## P6₃/mmc BN(0001)/F4̄3m CdSe(110) junction
r2SCAN+rVV10 with HSE06 band edges results
valence offset (film less substrate): -0.51 eV
conduction offset (film less substrate): 3.61 eV

## Fm3̄m LiCl(100)/P6₃/mmc MoTe₂(0001) junction
r2SCAN+rVV10 with HSE06 band edges results
valence offset (film less substrate): -2.64 eV
conduction offset (film less substrate): 4.04 eV